Calculations on a (110) thin film of Ir$_8$Mg (approximately 12 Å thick, {100} in cubic notation, with platinum replacing the outermost iridium) with SG4 yield a N(E) within ~0.2 eV of E$_F$ of 1.140 states/eV per atom.
With SOGGA, we obtain for the (11-20) surface of RbNiInCl6 in P312, no. 149 (6.3 Å thick film) an ionization potential (IP) of 6.3 eV.